DFT results

Task: estimate the r²SCAN result for the (110) face of cubic Ti2CrCo (Fm-3m, cubic) (8.4 Å film) (remark: doubtful).
Answer: surface energy per unit area 2.0 J m-2

Task: estimate the optB86b-vdW result for a neutral Sb-on-As antisite in trigonal GaAl3AsSb3 (P3m1, trigonal) (32-atom cell, from the pure elements) (remark: doubtful: it includes the strain energy of another functional's geometry).
Answer: ΔE_f 0.3 eV

Task: estimate the DD-RSH-CAM result for a Cr atom occupying a Mo lattice site in rocksaline MgMoN2 (12.5% Cr).
Answer: calculated largest eigenvalue gap in the neighborhood of the Fermi level 0.634 eV and calculated gap between the highest occupied and lowest unoccupied levels 0.634 eV

Task: estimate the EAM (force field) result for the (001) face of monoclinic TaNi6Cu5 (P2/m, monoclinic) (18.4 Å film).
Answer: surface energy per unit area 1.4 J m-2

Task: estimate the rev-vdW-DF2 result for a neutral missing Ti atom (6-fold site) in trigonal Ti6AuAs2 (P31m, trigonal) (27-atom cell).
Answer: electronic DOS in a window of about ±0.4 eV centered on the Fermi energy 0.949 states/eV per atom

Task: estimate the PET-MAD-S 1.6 (machine-learned potential) result for tetragonal Hf5AlPb2 (I4/mcm, tetragonal).
Answer: E_f -0.3 eV atom⁻¹

Task: estimate the PBEsol result for Al substituting for Ge in GeSi4C4Sn (Cm) (1 in 5).
Answer: electronic DOS in a window of about ±0.4 eV centered on the Fermi energy 0.096 states/eV per atom

Q: What does WC give for a neutral missing P atom (site 2 of 4) in rhombohedral CdAl4P4Se (R3m, rhombohedral) (40-atom cell) (remark: doubtful: the moment doesn't fit the electron count, so bands are partly filled on this k-mesh)?
A: The total spin magnetic moment of the cell is 0.556 μ_B and the largest local magnetic moment (spin contribution) is 0.104 μ_B.

Task: estimate the GAM result for the (101) face of tetragonal Pt3Ag2 (I4/mmm, tetragonal) (8.3 Å film) (remark: doubtful: it includes the strain energy of another functional's geometry).
Answer: surface energy per unit area 1.2 J m-2

Task: estimate the PET-OMAD-S (machine-learned potential) result for monoclinic Hf2Mo3Ge4 (P2_1/c, monoclinic).
Answer: bulk modulus 171 GPa

Task: estimate the PBEsol result for a neutral missing Pt atom in monoclinic SrYPt2Ga2 (C2/m, monoclinic) (24-atom cell).
Answer: electronic DOS in a window of about ±0.4 eV centered on the Fermi energy 0.641 states/eV per atom

Task: estimate the SevenNet-0 (machine-learned potential) result for the (001) face of monoclinic SbVO4 (P2_1/c, monoclinic) (7.7 Å film) (remark: not the ground state).
Answer: surface energy per unit area 0.9 J m-2